DFT results

DFT (LDA) predicts that a thin film exposing the (0001) face of FeCo2 (roughly 12 Å in thickness, a {111} face of the cubic parent, outermost cobalt substituted with platinum) has a N(E) within ~0.2 eV of E_F of 1.037 states/eV per atom, a spin polarization around the Fermi energy of -30.59 % and a largest atomic spin magnetic moment of 2.459 μB.

DFT-PBEsol predicts that the (110) cubic VPtSi surface in #216 (8.2 Å thick film) has a magnetization M of 0.31 μB per atom.

DFT-PBEsol gives the (100) tetragonal Ir3Rh surface in #139 (3.8 Å thick film) a vacuum work function of 5.66 eV.

optB88-vdW predicts that a neutral missing Se atom (v(Se)) in 2H-molybdenum diselenide (24-atom cell, Mo-rich growth conditions) (remark: doubtful: it includes the strain energy of another functional's geometry) has an energy of formation of 1.73 eV.